TaAl3 [I4/mmm], D022 structure, uniaxial tension along [100] at a constant hydrostatic pressure of 4 GPa, all other stress components relaxed, stress and strain measured from the hydrostatic state by DFT-PBEsol (remark: past the first instability in r2SCAN) => true axial stress σt under 13.8% tensile strain 22.2 GPa, true axial stress σt under 14.4% tensile strain 21.9 GPa, true axial stress σt under 15% tensile strain 20.7 GPa
MoSi2 [P6222], C40 structure, in tension along [0001], other stresses relaxed by RPBE (remark: treated as a metal, though r2SCAN gives it a small gap; past the first instability in r2SCAN) => true axial stress σt under 30% tensile strain 33.0 GPa, true axial stress σt under 32.5% tensile strain 32.4 GPa
Cu [Fm-3m], ordered alloy with Sc on 1 of 16 Cu sites, neutral Cu15Sc cell of symmetry Im-3m, in tension along [110], other stresses relaxed by RPBE => true axial stress σt under 1% tensile strain 0.92 GPa, true axial stress σt under 2.5% tensile strain 2.11 GPa, true axial stress σt under 5% tensile strain 3.22 GPa, true axial stress σt under 6.2% tensile strain 3.36 GPa, true axial stress σt under 7.5% tensile strain 3.30 GPa, true axial stress σt under 10% tensile strain 2.54 GPa
Fe [Im-3m], in tension along [110], other stresses relaxed by DFT-PBEsol (remark: functionals differ widely for this metal; past the first instability in PBEsol) => true axial stress σt under 30% tensile strain 38.0 GPa, true axial stress σt under 32.5% tensile strain 38.3 GPa, true axial stress σt under 35% tensile strain 38.2 GPa, true axial stress σt under 37.5% tensile strain 37.7 GPa, true axial stress σt under 40% tensile strain 37.0 GPa
GaS [P6_3/mmc], β-GaS prototype, stretched along [0001] with all other strains free to relax by optB88-vdW => true axial stress σt under 1% tensile strain 0.34 GPa, true axial stress σt under 2.5% tensile strain 0.73 GPa, true axial stress σt under 5% tensile strain 1.15 GPa, true axial stress σt under 7.5% tensile strain 1.34 GPa, true axial stress σt under 8.1% tensile strain 1.35 GPa, true axial stress σt under 8.8% tensile strain 1.37 GPa
NbN [Fm-3m], [111] tensile test at a constant confining pressure of 8 GPa, other stresses relaxed, stress and strain measured from the hydrostatically compressed state by DFT-r2SCAN (remark: in r2SCAN the structure is unstable, or nearly so, even before it's strained) => true axial stress σt under 25% tensile strain 60.2 GPa, true axial stress σt under 27.5% tensile strain 68.6 GPa, true axial stress σt under 30% tensile strain 76.1 GPa, true axial stress σt under 32.5% tensile strain 83.4 GPa, true axial stress σt under 35% tensile strain 90.2 GPa, true axial stress σt under 37.5% tensile strain 96.2 GPa
TiN [Fm-3m], ordered alloy with Hf on 1 of 8 Ti sites, neutral Ti7HfN8 cell of symmetry Fm-3m, in tension along [100], other stresses relaxed by DFT-PBEsol => true axial stress σt under 1% tensile strain 5.51 GPa, true axial stress σt under 2.5% tensile strain 12.7 GPa, true axial stress σt under 5% tensile strain 22.2 GPa, true axial stress σt under 7.5% tensile strain 29.0 GPa, true axial stress σt under 10% tensile strain 32.9 GPa, true axial stress σt under 12.5% tensile strain 34.4 GPa
Mo [Im-3m], ordered alloy with Au on 1 of 16 Mo sites, neutral Mo15Au cell of symmetry Pm-3m, in tension along [100], other stresses relaxed by DFT-r2SCAN => true axial stress σt under 1% tensile strain 3.01 GPa, true axial stress σt under 2.5% tensile strain 7.17 GPa, true axial stress σt under 5% tensile strain 13.3 GPa, true axial stress σt under 7.5% tensile strain 18.1 GPa, true axial stress σt under 10% tensile strain 21.3 GPa, true axial stress σt under 11.2% tensile strain 21.9 GPa
KTaO3 [Pm-3m], cubic perovskite phase, loaded in tension along [100] under uniaxial-stress conditions by RPBE (remark: past the first instability in r2SCAN) => true axial stress σt under 15% tensile strain 25.3 GPa, true axial stress σt under 17.5% tensile strain 26.2 GPa, true axial stress σt under 20% tensile strain 26.6 GPa, true axial stress σt under 22.5% tensile strain 26.6 GPa, true axial stress σt under 25% tensile strain 26.3 GPa, true axial stress σt under 27.5% tensile strain 25.8 GPa
Ru [Fm-3m], under a constant hydrostatic tension of 2 GPa, in tension along [111], other stresses relaxed, stress and strain counted from the hydrostatic state by RPBE (remark: past the first instability in r2SCAN) => true axial stress σt under 20% tensile strain 44.2 GPa, true axial stress σt under 22.5% tensile strain 43.3 GPa
W [Im-3m], ordered alloy with Pb on 1 of 16 W sites, neutral W15Pb cell of symmetry Pm-3m, in tension along [100], other stresses relaxed by RPBE => true axial stress σt under 1% tensile strain 2.97 GPa, true axial stress σt under 2.5% tensile strain 7.01 GPa, true axial stress σt under 5% tensile strain 12.5 GPa, true axial stress σt under 7.5% tensile strain 16.3 GPa, true axial stress σt under 10% tensile strain 18.3 GPa, true axial stress σt under 12.5% tensile strain 18.7 GPa
ZrSi2 [Cmcm], C49 structure, axes c < a < b, in tension along [100], other stresses relaxed by DFT-PBEsol (remark: past the first instability in r2SCAN) => true axial stress σt under 25% tensile strain 21.3 GPa
GaN [P63mc], ordered alloy with Ge on 1 of 8 Ga sites, wurtzite structure, neutral Ga7GeN8 cell of symmetry P3m1, in tension along [0001], other stresses relaxed by DFT-PBEsol => true axial stress σt under 1% tensile strain 2.64 GPa, true axial stress σt under 2.5% tensile strain 6.75 GPa, true axial stress σt under 5% tensile strain 13.3 GPa, true axial stress σt under 7.5% tensile strain 19.1 GPa, true axial stress σt under 10% tensile strain 23.7 GPa, true axial stress σt under 12.5% tensile strain 26.5 GPa
PtAl2 [Fm-3m], fluorite-type structure, under a constant hydrostatic pressure of 8 GPa, in tension along [100], other stresses relaxed, stress and strain counted from the hydrostatic state by DFT-r2SCAN => true axial stress σt under 1% tensile strain 1.04 GPa, true axial stress σt under 2.5% tensile strain 2.46 GPa, true axial stress σt under 5% tensile strain 4.66 GPa, true axial stress σt under 7.5% tensile strain 6.69 GPa
TiB2 [P6/mmm], structure type AlB2, tensile axis ∥ [0001], other σij = 0 by RPBE => true axial stress σt under 1% tensile strain 3.99 GPa, true axial stress σt under 2.5% tensile strain 9.69 GPa, true axial stress σt under 5% tensile strain 18.5 GPa, true axial stress σt under 7.5% tensile strain 26.3 GPa, true axial stress σt under 10% tensile strain 33.1 GPa, true axial stress σt under 12.5% tensile strain 39.0 GPa
Hf [P6_3/mmc], under [2-1-10] uniaxial tensile stress by RPBE => true axial stress σt under 1% tensile strain 1.38 GPa, true axial stress σt under 2.5% tensile strain 3.17 GPa, true axial stress σt under 5% tensile strain 5.29 GPa, true axial stress σt under 6.2% tensile strain 5.68 GPa, true axial stress σt under 6.8% tensile strain 5.69 GPa, true axial stress σt under 7.5% tensile strain 5.65 GPa
HfS2 [P-3m1], 1T, uniaxial stress, tensile along [10-10], other stress components fully relaxed by r2SCAN+rVV10 => true axial stress σt under 1% tensile strain 1.44 GPa, true axial stress σt under 2.5% tensile strain 3.51 GPa, true axial stress σt under 5% tensile strain 6.69 GPa, true axial stress σt under 7.5% tensile strain 9.57 GPa, true axial stress σt under 10% tensile strain 12.1 GPa, true axial stress σt under 12.5% tensile strain 14.2 GPa
GaSb [F-43m], under [100] uniaxial tensile stress by RPBE => true axial stress σt under 1% tensile strain 0.51 GPa, true axial stress σt under 2.5% tensile strain 1.32 GPa, true axial stress σt under 5% tensile strain 2.68 GPa, true axial stress σt under 7.5% tensile strain 4.02 GPa, true axial stress σt under 10% tensile strain 5.26 GPa, true axial stress σt under 12.5% tensile strain 6.43 GPa
Ge [Fd-3m], ordered alloy with Al on 1 of 16 Ge sites, neutral Ge15Al cell of symmetry F-43m, in tension along [111], other stresses relaxed by DFT-PBEsol => true axial stress σt under 1% tensile strain 1.04 GPa, true axial stress σt under 2.5% tensile strain 2.70 GPa, true axial stress σt under 5% tensile strain 5.48 GPa, true axial stress σt under 7.5% tensile strain 7.79 GPa, true axial stress σt under 10% tensile strain 9.92 GPa, true axial stress σt under 12.5% tensile strain 11.7 GPa
BaTiO3 [P4mm], tetragonal perovskite structure, in tension along [101], other stresses relaxed by DFT-PBEsol (remark: in r2SCAN the structure is unstable, or nearly so, even before it's strained) => true axial stress σt under 1% tensile strain 1.04 GPa, true axial stress σt under 1.75% tensile strain 2.25 GPa, true axial stress σt under 2.5% tensile strain 3.30 GPa, true axial stress σt under 5% tensile strain 6.00 GPa, true axial stress σt under 7.5% tensile strain 7.75 GPa, true axial stress σt under 8.8% tensile strain 8.41 GPa
AlN [P63mc], ordered alloy with Si on 1 of 8 N sites, wurtzite structure, neutral Al8N7Si cell of symmetry P3m1, in tension along [0001], other stresses relaxed by DFT-r2SCAN => true axial stress σt under 10.6% tensile strain 25.8 GPa, true axial stress σt under 11.2% tensile strain 25.3 GPa
CuBe [Pm-3m], under [111] uniaxial tensile stress by DFT-PBEsol (remark: past the first instability in r2SCAN) => true axial stress σt under 27.5% tensile strain 26.8 GPa, true axial stress σt under 30% tensile strain 26.1 GPa
RuSi [Pm-3m], [111] tensile test at a constant confining pressure of 4 GPa, other stresses relaxed, stress and strain measured from the hydrostatically compressed state by RPBE (remark: past the first instability in r2SCAN) => true axial stress σt under 40% tensile strain 20.1 GPa, true axial stress σt under 42.5% tensile strain 19.9 GPa
SiC [F-43m], under [210] uniaxial tensile stress by DFT-PBEsol => true axial stress σt under 30% tensile strain 57.6 GPa, true axial stress σt under 32.5% tensile strain 56.6 GPa, true axial stress σt under 35% tensile strain 55.1 GPa
CoAl [Pm-3m], under [100] uniaxial tensile stress by DFT-r2SCAN (remark: run without spin, though a magnetic state lies lower at the highest stress; past the first instability in r2SCAN) => true axial stress σt under 57.5% tensile strain 47.9 GPa, true axial stress σt under 60% tensile strain 48.3 GPa, true axial stress σt under 62.5% tensile strain 48.5 GPa, true axial stress σt under 65% tensile strain 48.4 GPa, true axial stress σt under 67.5% tensile strain 47.9 GPa, true axial stress σt under 70% tensile strain 47.3 GPa
TiSi2 [Fddd], C54-type cell with c > a > b, one-dimensional strain along the normal to (010), lateral dimensions kept constant by DFT-r2SCAN => true axial stress σt under 1.2% tensile strain 3.90 GPa, true axial stress σt under 3% tensile strain 9.10 GPa, true axial stress σt under 6% tensile strain 16.2 GPa, true axial stress σt under 9% tensile strain 21.6 GPa, true axial stress σt under 12% tensile strain 25.7 GPa, true axial stress σt under 15% tensile strain 28.3 GPa
InP [F-43m], ordered alloy formed by replacing 1 out of every 8 P atoms with As, In8P7As (F-43m), uncharged cell, stretched in the [111] direction with all other strains free to relax by DFT-PBEsol => true axial stress σt under 15% tensile strain 11.9 GPa, true axial stress σt under 17.5% tensile strain 12.2 GPa, true axial stress σt under 18.8% tensile strain 11.9 GPa, true axial stress σt under 20% tensile strain 11.5 GPa
Ta [Im-3m], under [110] uniaxial tensile stress by DFT-r2SCAN (remark: past the first instability in r2SCAN) => true axial stress σt under 7.5% tensile strain 11.4 GPa
Ge3N4 [P6_3/m], β-Si3N4 prototype, stretched along [10-10] with all other strains free to relax by RPBE => true axial stress σt under 1% tensile strain 2.07 GPa, true axial stress σt under 2.5% tensile strain 5.18 GPa, true axial stress σt under 5% tensile strain 10.5 GPa, true axial stress σt under 7.5% tensile strain 15.7 GPa, true axial stress σt under 10% tensile strain 20.8 GPa, true axial stress σt under 12.5% tensile strain 25.4 GPa
V2AlC [P63/mmc], MAX-phase structure, in tension along [10-10], other stresses relaxed by RPBE => true axial stress σt under 1% tensile strain 2.82 GPa, true axial stress σt under 2.5% tensile strain 6.82 GPa, true axial stress σt under 5% tensile strain 12.7 GPa, true axial stress σt under 7.5% tensile strain 17.6 GPa, true axial stress σt under 10% tensile strain 21.3 GPa, true axial stress σt under 12.5% tensile strain 23.9 GPa
AlAs [F-43m], under uniaxial strain perpendicular to (110), in-plane lattice parameters fixed by RPBE => true axial stress σt under 1.2% tensile strain 1.44 GPa, true axial stress σt under 3% tensile strain 3.42 GPa, true axial stress σt under 6% tensile strain 6.32 GPa, true axial stress σt under 9% tensile strain 8.70 GPa, true axial stress σt under 12% tensile strain 10.6 GPa, true axial stress σt under 15% tensile strain 12.0 GPa
ZrN [Fm-3m], [100] tensile test at a constant confining pressure of 4 GPa, other stresses relaxed, stress and strain measured from the hydrostatically compressed state by RPBE => true axial stress σt under 1% tensile strain 4.56 GPa, true axial stress σt under 2.5% tensile strain 10.6 GPa, true axial stress σt under 5% tensile strain 18.6 GPa, true axial stress σt under 7.5% tensile strain 24.4 GPa